Zr2Pt3SSe9 in No. 8 by r²SCAN+D3(BJ) -> average volume per atom 23 Å³ per atom
wolframite-type nickel tungsten oxide, parallel spins by evGW0@r²SCAN -> computed E_gap 3.4 eV [expt.: NiWO4 (wolframite, P2/c): band gap = 2.97 eV]
zinc monoxide (ZnO) in No. 160, under biaxial strain of -1% in the (10-10) plane by DFT-PBEsol -> average electron effective mass 0.12 m_0 [expt.: unstrained ZnO (hexagonal (C6v), P63mc): electron mass = 0.28 m_e (single crystal)]
NiPd2Fe in P4/mmm, +2% biaxial strain in the (001) plane by EAM (force field) -> average volume per atom 13 Å³ per atom
LaPt2Zn3 in No. 191 by DFT (r2SCAN) -> formation enthalpy -0.8 eV/atom
Hf2Pt2Se5Te3 in No. 6 by rev-vdW-DF2 -> computed E_gap 0.0 eV
CoNi2Ge4 in C2/m by DFT-PBEsol -> N(E) within ~0.2 eV of EF 0.367 states/eV per atom
Ta4Co3Ir3Al6 in No. 5 by DFT-PBEsol -> formation enthalpy -0.3 eV/atom